{"formula": "C12H8AgN5O3", "sg": "C2", "xc": "r2SCAN+D3(BJ)", "calculated band gap [eV]": 1.9}
{"formula": "Sc4TaP5", "sg": "Immm", "xc": "DFT (PBEsol)", "calculated band gap [eV]": 0.0}
{"formula": "LaIrSn2", "sg": "Cmcm", "case": "on the lattice of LaIrGa2", "xc": "hybrid DFT (HSE06)", "calculated band gap [eV]": 0.0}
{"formula": "TaNbAsBi", "sg": "Cm", "xc": "hybrid DFT (HSE06)", "calculated band gap [eV]": 0.0}
{"formula": "Ga3Al5Sb7As", "sg": "R3m", "xc": "hybrid DFT (HSE06)", "calculated band gap [eV]": 0.8}
{"formula": "Te2Se", "sg": "R3m", "case": "at 1.5 GPa", "xc": "M06-SX", "calculated band gap [eV]": 0.9}
{"formula": "InNbF8", "sg": "Amm2", "xc": "GW (G0W0 from PBEsol)", "calculated band gap [eV]": 7.1}
{"formula": "PtIn2GeO6", "sg": "R3", "case": "+2.4% uniaxial strain along [0001]", "xc": "r2SCAN+D3(BJ)", "calculated band gap [eV]": 0.0}
{"formula": "Lu6TeO12", "sg": "R-3", "case": "on the lattice of Bi6TeO12", "xc": "hybrid DFT (HSE06)", "calculated band gap [eV]": 3.8}
{"formula": "Ag2HgSnS2Se2", "sg": "Fmm2", "xc": "DFT (LDA)", "calculated band gap [eV]": 0.0}
{"formula": "CO2-III", "sg": "Cmce", "xc": "DFT (r2SCAN)", "calculated band gap [eV]": 7.2}
{"formula": "Ti4MoGeSi2", "sg": "Imm2", "case": "+1.2% biaxial strain in the (001) plane", "xc": "hybrid DFT (HSE06)", "calculated band gap [eV]": 0.0}